Crystal  Symmetry  Functional  Result
cubic CoCr3  Pm-3n  r2SCAN  bulk modulus 131 GPa
monoclinic NbAc2NaO6  P2_1/c  r²SCAN shifted to the HSE06 gap  refractive index extrapolated to infinite wavelength 2.03; ε∞ 4.12; n at 589 nm 2.07; birefringence Δn at long wavelengths 0.026; birefringence Δn at 589 nm 0.029; Vd 35